With r2SCAN, we obtain for Hf5MnZn4 (space group P4/mmm, #123) a ħω_ph at 50% of cumulative ρ(77 K) of 12 meV.
Calculations on LaMgPt4 (space group F-43m, #216) with r2SCAN yield a ħω_ph at 50% of cumulative ρ(77 K) of 5.6 meV.
With PBEsol+SOC, we obtain for La5Sb3Br (space group P63/mcm, #193) a ħω_ph at 50% of cumulative ρ(77 K) of 11 meV.
With PBEsol+SOC, we obtain for HfRh4Zn2Al (space group P4/mmm, #123) a ħω_ph at 50% of cumulative ρ(77 K) of 15 meV.
With PBEsol+SOC, we obtain for YZnSn2 (space group P4/nmm, #129) a ħω_ph at 50% of cumulative ρ(77 K) of 4.1 meV.
With PBEsol+SOC, we obtain for LaCuSb2 (space group P4/nmm) a ħω_ph at 50% of cumulative ρ(77 K) of 12 meV.
Calculations on Er4Sb3 (space group I-43d) with r2SCAN yield a ħω_ph at 50% of cumulative ρ(77 K) of 8.8 meV.
Calculations on Cu3Sn (space group P63/mmc) with r2SCAN yield a ħω_ph at 50% of cumulative ρ(77 K) of 10 meV.
With PBEsol+SOC, we obtain for PtTe (space group R-3m, #166) a ħω_ph at 50% of cumulative ρ(77 K) of 8.0 meV.
With r2SCAN, we obtain for YNiGe3 (space group Cmmm) a ħω_ph at 50% of cumulative ρ(77 K) of 12 meV.
Calculations on TiAl3-type TaGa3 with PBEsol+SOC yield a ħω_ph at 50% of cumulative ρ(77 K) of 13 meV.
Calculations on NdMgPt (space group P-62m, #189) with r2SCAN yield a ħω_ph at 50% of cumulative ρ(77 K) of 10 meV.
With r2SCAN, we obtain for NdPt (space group Cmcm, #63) a ħω_ph at 50% of cumulative ρ(77 K) of 9.0 meV.
With r2SCAN, we obtain for Ti2Ag (space group I4/mmm) a ħω_ph at 50% of cumulative ρ(77 K) of 11 meV.
Calculations on ZrRu4Al3 (space group P4/mmm, #123) with r2SCAN yield a ħω_ph at 50% of cumulative ρ(77 K) of 17 meV.
With r2SCAN, we obtain for Pt5TlSi (space group P4/mmm, #123) a ħω_ph at 50% of cumulative ρ(77 K) of 8.1 meV.
With r2SCAN, we obtain for CaIn (space group I4/mmm, #139) a ħω_ph at 50% of cumulative ρ(77 K) of 9.1 meV.
With PBEsol+SOC, we obtain for La5PtSe4 (space group I4/mmm, #139) a ħω_ph at 50% of cumulative ρ(77 K) of 9.8 meV.
Calculations on BaIn4 (space group I4/mmm, #139) with r2SCAN yield a ħω_ph at 50% of cumulative ρ(77 K) of 5.2 meV.
With r2SCAN, we obtain for rock-salt ScSb (space group Fm-3m) a ħω_ph at 50% of cumulative ρ(77 K) of 13 meV.
With r2SCAN, we obtain for HfNi4As2 (space group P42/mnm, #136) a ħω_ph at 50% of cumulative ρ(77 K) of 12 meV.
With r2SCAN, we obtain for Zr2TaNbGe2 (space group Immm) a ħω_ph at 50% of cumulative ρ(77 K) of 16 meV.
With r2SCAN, we obtain for PrAl2Si2 (space group P-3m1, #164) a ħω_ph at 50% of cumulative ρ(77 K) of 12 meV.
Calculations on Ni3P (space group Cmcm, #63) with r2SCAN yield a ħω_ph at 50% of cumulative ρ(77 K) of 16 meV.